DFT results

crystal; space group; case; method; remark; result
SiH3F(ads) → SiH3(ads) + F(ads) on the Rh(111) surface; -; -; rev-vdW-DF2; "this method missed its lab check; it probably has a faster way to split; only an estimate, as no saddle converged; a reactant or product has no intact minimum"; TS energy vs. gas-phase reactant -0.17 eV
the aqueous cleavage of the Sc-O bond of ScF2(H2O)-OSc(OH)2(H2O) (a cluster model of Sc2O3) by OH⁻; -; 3 further explicit waters, etchant at 1 mol/L, hydrolysis; r2SCAN-D4/SMD//B3LYP-D4; "this method missed its lab check; includes the metal's uptake of water; the metal may hold too few waters; forms with a further bridge, which can be much lower, were left out"; "free energy of the pre-reaction complex with respect to the isolated reactants at 25 °C -106.3 kJ mol⁻¹; Gibbs free energy of activation for Sc–O bond cleavage at 25 °C relative to the separated reactants -60.5 kJ mol⁻¹; relative Gibbs energy of the post-reaction complex (25 °C, separated reactants as zero) -69.6 kJ mol⁻¹"
SrCu2Si2; I4/mmm, #139; -; RPBE; not checked against measurements; "ρλ along the a axis at constant λ 14.7 ×10⁻¹⁶ Ω m²; (ρ₀λ)_c, constant mean free path 10.4 ×10⁻¹⁶ Ω m²; directionally averaged resistivity–mean free path product, constant-λ approximation 12.9 ×10⁻¹⁶ Ω m²"
(2×1) Si(100) with H on every dimer atom, one each; -; "etch step (*Si)2(*SiH)GeH + H(g) → (*Si)(*SiH)GeH2 + *Si• (H• breaking the Ge-Si back bond, from the Ge side; Ge in place of the reacting Si atom), 1.18 nm² supercell"; r2SCAN+rVV10; not checked against measurements; E(product) − E(separated reactants) -0.84 eV
SrHfO3 in the perovskite structure with 1 vacant Sr site and 1 vacant O site for every 8 formula units; -; configuration: lowest-energy found, stress: none, space group: Pm, axes: pseudocubic (a ≤ b ≤ c); PBEsol on r2SCAN+rVV10 geometries; not checked against measurements; "average Born effective charge of Sr along the a axis 2.47 e; average Born dynamical charge of Sr along b 2.46 e; mean strontium Born dynamical charge along c 2.48 e; average Born effective charge of Hf along the a axis 5.66 e; average Born dynamical charge of Hf along b 5.72 e; mean hafnium Born dynamical charge along c 5.18 e"
splitting of the silicon model compound Si(SiH3)(OH)2-SiH3 at the Si-Si bond by NH3 in water; -; 3 added explicit waters, c(etchant) = 1 mol/L, along the associative path; DLPNO-CCSD(T)/CBS//B3LYP-D4 plus ωB97M-V/SMD solvation; "this method missed its lab check; the change with temperature is unreliable"; base-10 logarithm of the per-bond Eyring rate in s⁻¹ at 80 °C and an etchant concentration of 1 mol L⁻¹ -3.7
gas-phase dissociative ionization e⁻ + PHMe → PMe⁺ + H + 2 e⁻; -; -; B2GP-PLYP-D3(BJ)//ωB97X-D3(BJ); not checked against measurements; thermodynamic energy threshold E_thr at 0 K 11.93 eV
cubic Sc2O3; -; defect pair of the O vacancy and the O vacancy (V_O–V_O), charge 0, atom: Sc with 4 O at 2.12 Å, 2.1 Å from the defect; PBEsol ΔSCF on r2SCAN geometries; "such values missed their lab check, which had only other elements; less sure, as charge may have moved towards the hole"; "Sc 2p core-level shift relative to the same site in the perfect crystal -1.42 eV; Sc 2p binding energy minus its site-averaged value in the defect-free lattice -1.44 eV"
the gas-phase reaction MoOBr4 → MoBr4 + O; -; -; a collision-limit estimate on r2SCAN-D4//PBE0-D3(BJ) with Lindemann falloff; not checked against measurements; log k upper limit (base 10, k in s⁻¹) at 300 °C and 100 Pa N2 -26.1
gaseous Rh(acac)(C2H4)2; -; name: (acetylacetonato)bis(ethylene)rhodium; ωB97M-V//ωB97X-D3(BJ); -; cation energy change on optimisation from the neutral molecule's geometry -0.30 eV
hydroxylated m-ZrO2(-111) surface (4.5 bridging OH/nm²); -; bis(acetylacetonato)dioxomolybdenum adsorbed, surface cell area 1.33 nm²; ωB97M-V//r2SCAN+rVV10; "not checked against measurements; includes a rearrangement of the surface"; adsorption energy of the intact molecule, negative when bound -2.06 eV
α-quartz SiO2; P3221, #154; defect pair of H in an interstitial position and P on the Si site (H_i–P_Si), charge 0, atom: P with 1 H at 1.40 Å and 4 O at 1.59 to 1.67 Å, part of the defect; r2SCAN ΔSCF; such values missed their lab check, which had only other elements; "P 2p binding energy minus that of phosphorus substituting for silicon in charge state +1 -2.66 eV; initial-state P 2p binding-energy shift with respect to the P_Si defect with charge +1 -2.34 eV; final-state screening term in ΔEB(P 2p) relative to P_Si(q = +1) -0.32 eV"
baddeleyite-type HfO2; -; La on the Hf site (La_Hf), charge +2, spin 3/2, about C1 symmetry, nucleus: Hf with 7 O at 2.00 to 2.31 Å, 6.61 Å from the atom with the most spin; DD-PBE0 on HSE06 geometries; a lower, rearranged state exists; atomic spin population (Voronoi partitioning) -0.013 electrons
Hf; P63/mmc; O migration by the interstitial mechanism, in the fastest direction, nearly isotropic; RPBE + harmonic transition-state theory on rescaled r2SCAN geometries and vibrations; the same calculation in r2SCAN missed its lab check on diffusivities; "base-10 logarithm of the diffusivity D (m²/s) at 100 °C -31.5; base-10 logarithm of the diffusivity D (m²/s) at 400 °C -20.2; base-10 logarithm of the diffusivity D (m²/s) at 800 °C -15.0; Arrhenius activation energy Ea of diffusion at 400 °C 1.88 eV; log10 of the diffusion pre-exponential factor D0 (m²/s) at 400 °C -6.2"
surface reaction WF6(ads) + SiI3(ads) → WF5(ads) + SiFI3(ads) on Si-terminated tetragonal WSi2(112); -; -; optB88-vdW//rev-vdW-DF2; this method puts whole depositions too far uphill; energy of reaction with all species adsorbed separately 0.24 eV
zinc–nitrogen-vacancy complex, with zinc on the boron sublattice, in a free-standing hexagonal BN monolayer; -; -; HSE06; -; "most stable charge state for EF at midgap 0.00 e; upper limit of the stable charge-state range 0.00 e; lowest stable charge state -1 e"
NiAl; Pm-3m, #221; C atoms dispersed at random in the lattice interstices, 6.1 defects/100 lattice sites, MLIP-chosen starting site; PBEsol; "the interstitials may not be on their most stable site; many interstitials left their starting site"; N(EF) 0.36 states/(eV atom)
ZrP2; Pnma, #62; r²SCAN geometry, b < a < c setting; HSE06; -; Sharvin conductance per unit area through the (111) plane 0.140 ×10¹⁵ S/m²
thermal atomic layer deposition of RhSi from Rh(CH2CHCH2)3 and then SiH2Cl2 on the silicon-terminated RhSi(011) surface (MnP structure, b < a < c); -; doses: 10 Pa for 2 s then 100 Pa for 10 s, with 5 s purges; a mean-field microkinetic model on optB88-vdW//rev-vdW-DF2 (worse than guessing on published processes); "this model missed its lab check; growth from the precursor alone may be false; the precursor already loosens a ligand as it lands; the model has no sink for the precursor's carbon, so any that stays limits growth; some by-products' volatility is assumed; no growth of RhSi, with solid C favoured; that may be false, as this functional puts deposition too far uphill; not yet steady"; "net Rh loading per cycle at T = 200 °C 0.031 atoms/nm²; net Si loading per cycle at T = 200 °C 0.00 atoms/nm²"
gaseous Al(OiPr)3; -; name: triisopropoxoaluminium; binary-encounter-Bethe (BEB) theory on Hartree-Fock orbitals with an ωB97M-V threshold; not checked against measurements; "σ_ion (total, electron impact, 10 eV) 0.0172 Å²; σ_ion (total, electron impact, 12 eV) 0.453 Å²; σ_ion (total, electron impact, 15 eV) 2.42 Å²; σ_ion (total, electron impact, 20 eV) 8.67 Å²; σ_ion (total, electron impact, 30 eV) 18.7 Å²; σ_ion (total, electron impact, 50 eV) 27.7 Å²"
reaction Mo(CH2CHCH2)Cp(CO)2* → Mo(CH2CHCH)Cp(CO)2* + H* on Mo(110) precovered with 1.1 (Cp) per nm²; -; supercell area of 1.75 nm²; harmonic transition-state theory on rev-vdW-DF2; "this method missed its lab check on clean surfaces' barriers; may be too fast, as any rise to the separated fragments isn't counted"; common logarithm of the reaction probability per surface collision from the gas phase at 300 °C, layer blocking not included 0.0
amorphous Si3N4 surface with 4.3 NH2 nm⁻² and 4.3 NH nm⁻²; -; "reaction N-H* + MoCl5 → N-MoCl4* + HCl at a full inhibitor layer of acetylacetone (enol) (bound by Hacac + NH2* → C5H7O2* + NH3; 3.4 per nm²), less one molecule per cell,, surface cell area 1.16 nm²"; r2SCAN+rVV10; "not checked against measurements; its edge-sharing tetrahedra may be unusually reactive; one patch of a glass that a learned potential made; the slab has a lower form"; energy of the separated products relative to the separated reactants -0.49 eV
SnS-type SnSe monolayer; -; zigzag lattice constant changed by +2%, armchair unchanged, internal coordinates relaxed from a polar input structure; PBEsol with spin-orbit coupling; "not checked against measurements; the polar form is unstable; another form is lower than the polar one"; "valence band edge Ev relative to the upper vacuum level (at fractional position 0.84 along the line from Γ to Y) -4.226 eV; conduction band minimum relative to the vacuum above (at 0.84 of the way from Γ to X) -3.686 eV"
hexagonal La2O3; P-3m1, #164; Zn on the La site (Zn_La), overall spin moment 2 μB when the defect charge is +1, 1 μB when it is 0; r2SCAN; "the same atoms are lower as another defect; the carrier changes its orbital on the way; one vibration describes it poorly; the host also self-traps holes; from an extrapolated curve; such barriers missed their lab check, and real ones can be far lower"; "classical hole capture barrier at charge 0 from the configuration coordinate diagram 0.15 eV; Marcus activation energy for hole capture by the defect in charge state 0 0.11 eV"
NH3(a) + F(a) → NH2(a) + HF(a) on CoSi2(111) (Si-terminated); -; -; harmonic transition-state theory on optB88-vdW//rev-vdW-DF2; the same calculation in rev-vdW-DF2 missed its lab check on barriers; lg(k_rev/s⁻¹) at 300 °C, site-normalised, unit coverages 9.5
Hf3Cu4Si4; Immm; r2SCAN structure, axes a < b < c; PBEsol + Boltzmann transport with a constant mean free path; the same calculation in r2SCAN missed its lab check; "apparent carrier conc. n_Hall at 295 K (from magnitude of avg. RH) 2.53 ×10²² cm⁻³; μH(295 K) per nm of mean free path 1.42 cm²/Vs"
the gas-phase ion-pair formation e⁻ + Ni(N2) → Ni⁻ + N2⁺ + e⁻; -; -; ωB97M-V//ωB97X-D3(BJ); not checked against measurements; thermodynamic energy threshold E_thr at 0 K 15.12 eV
the gas-phase reaction SiCl3(NHiPr) → SiCl3 + NHiPr; -; -; a collision-limit estimate on PBE0-D3(BJ); not checked against measurements; "upper-bound log10 k(p→∞) at 200 °C, with k in s⁻¹ -26.4; upper-bound log10 k(p→∞) at 300 °C, with k in s⁻¹ -18.2; upper-bound log10 k(p→∞) at 400 °C, with k in s⁻¹ -12.5"
polar orthorhombic (Pca21) Hf0.5Zr0.5O2 with Sn on 6.25% of the cation sites and uncompensated vacancies on 1.56% of the O sites; -; stress-free, one quasi-random Hf15Zr15Sn2O63 cell; HSE06; not checked against measurements; "mean static relative permittivity at constant strain 23.4; average ion-clamped dielectric constant ε∞ 4.63; long-axis (a) static dielectric constant, strain-clamped 20.1; ε22(0), electronic plus ionic, at fixed strain 24.7; static relative permittivity εr along the polar c-axis at constant strain 25.4"
amorphous GaZnO_x (Ga/Zn = 5/1); -; "O atom (bonded to 3 Ga; 2.16 Å from the defect) at interstitial H (charge -1; as a hydroxyl; nearest metals Ga at 2.3 Å, Zn at 2.4 Å, Ga at 2.5 Å, Ga at 2.6 Å and Ga at 2.7 Å)"; HSE06 on r2SCAN geometries; "such values missed their lab check; a learned potential made the glass; metals trap two of the electrons, and in HSE06 such forms are almost never as stable as charge +1; includes a lasting rearrangement of the glass"; oxygen-17 quadrupolar coupling C_Q 5.63 MHz
stack of α-In2Se3 (fourfold side down), α-In2Se3 (fourfold side up) and α-In2Se3 (fourfold side down) (bottom to top) in AbBcA CbAaC BcCaB stacking; -; site letters run upward through the stack, cations lowercase and anions uppercase; HSE06 on r2SCAN+rVV10 geometries; not checked against measurements; "VBM energy at 0.30 of the Γ→M path referenced to the vacuum level above -6.912 eV; contribution of layer 1 from the bottom to the valence band maximum 46 %; contribution of layer 2 from the bottom to the valence band maximum 54 %; contribution of layer 3 from the bottom to the valence band maximum 0.00 %; EC(Γ) − E_vac,top -5.711 eV; proportion of the conduction-band-edge state localised in layer 1 from the bottom 14 %"
C2H6* → C2H5* + H* on Si/Ti-terminated Ti5Si3(0001); -; -; r2SCAN+rVV10//rev-vdW-DF2; "the same calculation in rev-vdW-DF2 missed its lab check; run without spin, with rev-vdW-DF2's change with spin added; the program warned about an electronic state"; "activation barrier relative to the adsorbed reactant 0.34 eV; TS energy vs. gas-phase reactant -0.08 eV"